DFT results

PZT 50/50 (Pb₂ZrTiO₆) [Amm2] | MACE-MPA-0 (machine-learned potential) (remark: without LO-TO splitting) | highest optical phonon frequency at Γ: 786 cm^-1
Co₃Ni₄Al₄ [P3m1] | LDA | E_f: -0.38 eV/atom